Computed values

- Al$_2$SbAs (P$\bar{4}$m2), As-site B (B$_{As}$), an ordered alloy, with the pure elements as reservoirs: rev-vdW-DF2 with HSE06 band edges (remark: not checked against measurements) ΔH$_f$ (E$_F$ = E$_{VBM}$ + E$_g$/2) 2.76 eV, ground-state defect charge for E$_F$ − E$_V$ = E$_g$/2 -2 e
- amorphous indium gallium oxide with an atomic In:Ga ratio of 1:2, H atom (of a hydroxyl; nearest O at 0.974 and 1.96 Å; its O has Ga at 1.83 Å (which has 4 O), In at 2.19 Å (6 O)) at interstitial H (charge -1; as a hydroxyl; nearest metals Ga at 2.5 Å, In at 2.7 Å, Ga at 2.8 Å, Ga at 3.0 Å and In at 3.1 Å): HSE06 on r2SCAN geometries (remark: such values missed their lab check, which had only other elements; a learned potential made the glass; metals trap two of the electrons, and in HSE06 such forms are almost never as stable as charge +1) quadrupolar coupling C_Q(²H) 0.263 MHz, EFG asymmetry parameter η 0.09
- Si-I, pair made of substitutional In and substitutional C (In$_{Si}$–C$_{Si}$), charge 0, spin 1/2, about Cs symmetry, nucleus: Si with 3 Si at 2.33 to 2.35 Å and 1 In at 2.56 Å, 4.05 Å from the atom with the most spin: DD-PBE0 on HSE06 geometries (remark: the cell is far too small for this state) Voronoi atomic spin population ρ 0.009 electrons
- hydroxylated monoclinic HfO2(-111), with 2.3 terminal OH and 2.3 bridging OH per nm², band of the Hf-O stretch of OH bonded to two Hf (mixed with the bend of OH bonded to two Hf; the higher in wavenumber of 2 such; one mode per cell) at the reacting site before the step O-H* + O-Hf(OH)3* → (O)2Hf(OH)2* + H2O (earlier: HfCl4 binds at O-H and loses Cl as HCl, then H2O replaces the grafted group's Cl with OH, releasing HCl (three times)), 1.3 nm² cell: rev-vdW-DF2 avg. bond length (stretching bonds) 2.089 angstrom
- alpha-Al$_2$O$_3$, pair made of Al-site Zr and O-site N (Zr$_{Al}$–N$_{O}$), charge -1, spin 1/2, about C1 symmetry, nucleus: Al with 6 O at 1.81 to 1.99 Å, 3.58 Å from the atom with the most spin: r2SCAN on HSE06 geometries aluminum-27 nuclear quadrupole coupling eQV_zz/h -4.27 MHz, Voronoi atomic spin population ρ 0.003 electrons
- clean (111) surface of iridium, surface Ir atom (bonded to 9 Ir, and to O of the adsorbate; 0.1 Å above the adsorbate-free surface's top heavy atom; one of 4 alike) beside the adsorbed product of the step MoO2Cl2 → MoOCl2* + O*, coverage 0.98 per nm²: r2SCAN ΔSCF on r2SCAN+rVV10 geometries (remark: its lab check passed, but had no case like this; the product may have lower forms) binding energy of the Ir 4f7/2 photoemission line (zero at the Fermi level, calibrated using one measured line) 60.58 eV, Ir 4f7/2 chemical shift referenced to the substrate's own Ir 4f7/2 line -0.23 eV, initial-state contribution to the Ir 4f7/2 core-level shift relative to the substrate peak -0.23 eV, final-state component of the Ir 4f7/2 CLS (referenced to the substrate line) 0.00 eV
- Ag at the Σ7 (321)[-111] symmetric tilt grain boundary in fcc Rh, one solute atom per 0.81 nm²: r²SCAN (remark: not checked against measurements; the host has moments that may be an artifact) E$_{seg}$^FS (substitutional site in bulk Rh → as-cleaved surface site, negative = bound) -1.10 eV
- surface decomposition of AlH$_2$I* to AlHI* + H* on the Al termination of NiAl(100): rev-vdW-DF2 (remark: this method puts whole depositions too far uphill) reaction energy E$_{rxn}$, non-interacting separate adsorbates -0.07 eV
- β-Ga$_2$O$_3$(010), hydroxylated, terminal OH 5.8 nm⁻², bridging OH 5.8 nm⁻², reaction O-H* + Ti(OiPr)4 → O-Ti(OiPr)3* + iPrOH (first ligand exchange), 1.37 nm² cell: transition-state theory on r2SCAN+rVV10 (remark: this method missed its lab check on barriers; crowded by its periodic images; the products lie above the transition state) log k (base 10, s⁻¹) referenced to the adsorbed state, T = 100 °C 11.7, log k (base 10, s⁻¹) referenced to the adsorbed state, T = 200 °C 12.0, log k (base 10, s⁻¹) referenced to the adsorbed state, T = 300 °C 12.1, log k (base 10, s⁻¹) referenced to the adsorbed state, T = 400 °C 12.2
- diamond (Fd-3m) with Sb on 3.12% of the C sites (5.5×10²¹ cm⁻³), periodic array of neutral dopants, at the undoped r2SCAN lattice, no spin-orbit coupling: TASK on r2SCAN geometries (remark: not checked against measurements; the Fermi level is uncertain) Fermi level relative to the conduction band minimum 0.580 eV
- aqueous [Bi(C2H8N2)(OH)(H2O)4]²⁺, distorted pentagonal bipyramidal, singlet, ligand bound by 2 amine N; ligand, in any protonation state: ethylenediamine: ωB97M-V/SMD//B3LYP-D4 with no outer waters partial charge on Bi from IAO population analysis 1.67 e, intrinsic atomic orbital charge on the ethylenediamine ligand 0.56 e, average H2O ligand charge (IAO) 0.09 e, q$_{IAO}$(OH ligand) -0.57 e, q$_{IAO}$(most positive H) 0.427 e
- vanadium on W's site in free-standing monolayer WSi2N4: HSE06 (remark: such values missed their lab check) charge-state transition level (-/0) referenced to the VBM 0.70 eV, charge-state transition level (-/0) under the CBM 1.94 eV, (0/-1) charge transition level relative to the vacuum level -4.78 eV
- protolytic elimination of C$_2$H$_6$ from Al(C$_2$H$_5$)$_2$(CH$_3$O) + CH$_3$OH to form Al(C$_2$H$_5$)(CH$_3$O)$_2$ in the gas phase: ωB97X-D3(BJ) Al-O distance (new bond, first product) 1.69 angstrom, Mayer bond index for the Al-O bond formed in the first product 1.16, partial atomic charge (Hirshfeld) on Al in product 1 0.65 e, r_H–C (new bond in product 2) 1.10 angstrom, BO_Mayer(H–C) of the new bond in product 2 0.98
- amorphous In-Ga-Zn oxide (In:Ga:Zn = 10:1:1), O atom (bonded to 4 In at 2.14 to 2.28 Å), defect-free, quenched sample 6: LAK on r2SCAN geometries (remark: such values missed their lab check; a learned potential made the glass) electric quadrupole coupling constant C_Q of the O-17 nucleus 3.23 MHz
- Al diffusion along the Σ7 (21-30)[0001] symmetric tilt grain boundary in hcp Ru: PBEsol (remark: the same calculation in r2SCAN missed its lab check; may depend on the cell's width) migration energy of the Al–vacancy pair on Ru sites along [0001] 1.92 eV, barrier to aluminum migration by an interstitial or interstitialcy mechanism along [4$\bar{5}$10] 3.64 eV
- amorphous indium zinc oxide with an atomic In:Zn ratio of 1:2, O atom (neighbours Zn at 1.91 Å (which has 3 O), Zn at 1.95 Å (4 O), Zn at 2.00 Å (4 O), Zn at 2.07 Å (5 O); 2.73 Å from the defect) at an O vacancy (charge 0; the missing O was bonded to 1 In and 3 Zn; nearest metals In at 1.9 Å, Zn at 2.0 Å, Zn at 2.5 Å, Zn at 2.6 Å and Zn at 3.3 Å), 1 eV broadening, energy scale calibrated to ZnO's measured peak: r2SCAN with a full core hole (remark: not checked against measurements; a learned potential made the glass; the structure isn't a minimum in HSE06; includes a lasting rearrangement of the glass) O K-edge σ$_{abs}$ at peak 1 of 3 1.06 Mb, absolute height of the 2nd of 3 peaks in the oxygen K-edge absorption spectrum 1.00 Mb, photoabsorption cross-section σ at the 3rd of 3 O K-edge peaks 0.56 Mb
- NbAl3 (I4/mmm): RPBE on r2SCAN geometries ΔH$_f$ -0.42 eV atom⁻¹
- bare MgO(100) surface, ordered monolayer of the thiol C8H18S (R-SH → RS* + H*, R = octyl, H* on a surface anion), 3.79 molecules per nm², 1 per cell: r2SCAN+rVV10 on rev-vdW-DF2 geometries (remark: this kind of calculation missed its lab check; such changes were mostly too negative; protons moved, so the layer isn't quite the equation's product) ΔΦ (vacuum level shift, no band bending) -1.01 eV
- phosphosilicate glass with one P to eight Si (modelled as Si32P4O74), reaction P-O + HBr → P-Br + H-O of one molecule with one P-O bond, at one 1.6 Å bond picked for a low transition state, with the attacked P bonded to 4 O, and the leaving O to 2 P at an angle of 133° to the bond: r2SCAN+rVV10 (remark: the glass is a bond-switching model; other bonds change too; the highest of 2 saddles; rough, as the saddle's unstable mode wasn't resolved; a higher saddle may lie on the way) ΔE$_{ZPE}$ at the TS (vs. free gas + empty glass) 0.12 eV
- clean rutile SnO$_2$ (110) surface, ordered monolayer of the carboxylic acid C5H10O2 (R-COOH → RCOO* + H*, R = butyl, H* on a surface anion): rev-vdW-DF2 (remark: not checked against measurements; sensitive to the slab's thickness; a small difference, which magnifies errors) differential reaction energy per molecule from 2.33 to 3.11 molecules/nm² (negative = favorable) -2.1 eV
- bare rutile TiO2(110), ordered monolayer of the phosphonic acid C12H24F3O3P (R-PO(OH)2 → RPO3H* + H*, R = 12,12,12-trifluorododecyl, H* on a surface anion), 3.49 molecules per nm², 2 per cell: rev-vdW-DF2 (remark: sensitive to the slab's thickness; protons moved, so the layer isn't quite the equation's product) n(gauche) for the tail bonds 0 per cell, ⟨N$_{bonds}$⟩ (molecule–surface) 1.5 per molecule, mean molecule–substrate oxygen–titanium bond distance 2.09 angstrom
- O vacancy with added Cl near the interface of SiO$_2$ on the polar faces of GaN, 0.7 Å into the amorphous SiO2 from interface 1, the Ga face, (0001), of GaN against SiO2: HSE06 (remark: one site in one model) net spin magnetic moment in charge state -1 0.00 μ_B, distance from the Cl atom to its nearest bonded neighbor, Si, in the -1 charge state 2.189 angstrom, atomic charge of Cl in the intrinsic atomic orbital basis, charge state -1 -0.10 e
- beta-Si3N4 (P63/m), Os on Si's site, charge -1, spin 1/2, about Cs symmetry, nucleus: Si with 4 N at 1.67 to 1.78 Å, 2.71 Å from the atom with the most spin: PBEsol on HSE06 geometries (remark: the isotropic part lacks core polarization) ²⁹Si isotropic hyperfine coupling constant -3.90 MHz, A$_{dip}$(²⁹Si) (A∥ = A$_{iso}$ + 2A_dip) -1.50 MHz
- reaction Cu(P(CH3)3)(Cp)* → Cu(cyclo[CCHCHCHCH])(P(CH3)3)* + H* on Al-terminated θ-CuAl2(001) precovered with 6.0 C2H5 per nm², 1.83 nm² cell: optB88-vdW//rev-vdW-DF2 (remark: the same calculation in rev-vdW-DF2 missed its lab check on clean surfaces' barriers; the barrier may be too high, as the path starts above the reactants' lowest state; the surface itself rearranges; the layer rearranges into a higher form than its reference, and a lower one may exist; the search may have missed a lower arrangement of the layer; it binds differently on the clean surface) difference in gas-referenced transition-state energy between the covered and clean surfaces (covered − clean) 3.13 eV